Simulation summary

GaIn₂AsSb₂ (P3m1), (112̄0)-oriented surface, 4.5 Å thick layer by LDA (remark: doubtful: it includes the strain energy of another functional's geometry) → surface energy 0.49 J/m2
SnSi3 (C2/m), (100) surface, 13.2 Å film, hydrogen-capped by HSE06@PBE → computed band gap 1.45 eV
ScTaGaAl, (110) film, about 7 Å thick (on the ordered crystal's own axes), with Zn for the outermost Al by PBEsol → density of states within about 0.2 eV of the Fermi level 0.963 states/eV per atom
2H-indium(III) arsenide, (101̄0)-oriented surface, 7.4 Å thick layer by PBE → electron affinity 3.97 eV; vs observed: InAs (F-43m): electron affinity = 4.9 eV (300 K)
NiFe (C2/m) by PBE → lattice constant a 9.357 Å, lattice constant b 2.509 Å, lattice constant c 4.378 Å, density 8.373 g/cm³, mean distance to the nearest neighbour 2.502 Å, β of the conventional cell 117.8 °; vs observed: NiFe (tetrataenite, P4/mmm): density = 8.275 g/cm³ (calculated from cell)
ZnCdMgO₃ (Cm) by PBEsol → shortest distance between two atoms 1.962 Å
disilicon dinitride oxide, film, in (110) orientation,, thickness ≈ 9 Å, Sb substituted for the outermost N by PBEsol → computed smallest direct gap 1.709 eV
boron nitride (Fmm2), nanosheet, 1 monolayer by LAK → ionization energy 6.05 eV
Ga₃PAsSb (Imm2), (010)-oriented surface, 8.1 Å thick layer by HSE06 → computed band gap 1.30 eV
manganese ditelluride (Pa3̄), (001)-oriented surface, 13.4 Å thick layer by PET-OMat-S (machine-learned potential) → surface energy 0.51 J/m2
Cd₃SeTe₂ (P3m1), (112̄0)-oriented surface, 4.6 Å thick layer by GLLB-SC → computed smallest direct gap 3.272 eV
Cu₂HfSc (P4/mmm), (110)-oriented surface, 11.3 Å thick layer by r2SCAN → computed band gap 0.00 eV
tungstenite (tungsten disulphide) (P6₃/mmc), nanosheet, layer count 3 by PET-OMAD-S+D3(BJ) (machine-learned potential) → cleavage energy 0.96 J/m2
WTaO4 (P-421m), neutral Ta vacancy, 24-atom cell, from the pure elements by SCAN (remark: doubtful: it includes the strain energy of another functional's geometry) → formation energy 3.32 eV
Ti₂CSn MAX phase (P6₃/mmc), substitutional vanadium impurity at the Ti site, (0001) biaxial strain ε_∥ = +1.6% (ordered-cell indexing), 1 of 16 sublattice sites by SevenNet-l3i5 (machine-learned potential) → substitution energy 0.61 eV
willemite-II trisilicon tetranitride, neutral Hᵢ, N-rich environment, 28 atoms per supercell by r2SCAN (remark: doubtful: it includes the strain energy of another functional's geometry) → formation energy 3.82 eV